DFT results

formula; system; functional; remark; result
Si(100)-(2×1), with one H on each dimer atom; etch step (*Si)2(*SiH)SiCl + HCl(g) → (*Si)(*SiH)SiCl2 + *SiH (HCl breaking the Si-Si back bond), 1.18 nm² cell; rev-vdW-DF2//r2SCAN+rVV10; "r2SCAN+rVV10 missed its lab check on barriers; other bonds change too"; "intrinsic activation energy (relative to the adsorbed reactant) 1.41 eV; ETS relative to the separated reactants 1.22 eV; Eb,rev 1.33 eV; largest cumulative energy rise between any state and a later one on the reaction pathway 1.41 eV"
amorphous SiO2 with a surface OH concentration of 4.1 × 10¹⁴ cm⁻²; "etch step (*O)2SiF2 + HBr(g) → (*O)SiBrF2 + *OH (HBr breaking the Si-O back bond; once the site has reacted with 1 HF), Si site with initial bond lengths Si-F 1.57, 1.58 Å and Si-O 1.60, 1.61 Å, breaking the 1.61 Å bond, 1.45 nm² cell"; HSE06-D3(BJ)//r2SCAN+rVV10 with a ωB97M-V cluster correction; "r2SCAN+rVV10 missed its lab check on barriers; one patch of a glass that a learned potential made; one site of one small amorphous model; the surface is metastable, as it has a lower form"; "energy barrier from the adsorbed reactants to the transition state 1.45 eV; ETS (relative to separated reactants) 1.00 eV; Ea (reverse) 0.92 eV"